DFT results

Q: What does DFT-PBEsol give for HfZrRu2Sb2 in P-4m2 (+1.2% uniaxial strain along [110])?
A: The density of states within about 0.2 eV of the Fermi level is 1.312 states/eV per atom, the energy relative to the unstrained cell is 1.357 meV/atom and the uniaxial stress, positive in tension is 1.776 GPa.